Computed values

GeSi5 (Cc, monoclinic), neutral Si-site vacancy (site 1 of 5), cell size N_atoms = 72 by r2SCAN meta-GGA (remark: doubtful: the moment doesn't fit the electron count, so bands are partly filled on this k-mesh) -> net spin moment of the cell 1 μB, largest spin moment on one atom 0.174 μB
GaBi2 (I4/mmm, tetragonal) by DFT (PBEsol) (remark: without LO-TO splitting) -> top optical phonon 102 cm⁻¹
Hf3ZrO8 (Amm2, orthorhombic), neutral O-site vacancy (site 5 of 6), pure-element reservoirs, 24-atom supercell by r2SCAN+rVV10 -> defect formation energy 6.66 eV
GaB4As4Sb (I-4, tetragonal) by HSE06 hybrid DFT -> hole mass (harmonic mean over directions) 0.260 m_e
MoVS3Te (P-6m2, hexagonal), substitutional W impurity at the Mo site (next to 6 S), 1 of 6 replaced by r2SCAN+D3(BJ) -> lattice constant a 3.254 Å, lattice constant c 25.27 Å, mean distance from the doped site to its 6 nearest neighbours 2.415 Å, change in volume per atom 0.050 %
Mg2PdIn (P4/mmm, tetragonal) by HSE12s -> density of states within about 0.4 eV of the Fermi level 0.265 states/eV per atom
TaPt2Se3Te3 (Cm, monoclinic) by HSE06 hybrid DFT -> density of states within about 0.2 eV of the Fermi level 0.362 states/eV per atom
BaSr3Bi2S (I4mm, tetragonal) by SOGGA -> energy of formation -1.21 eV per atom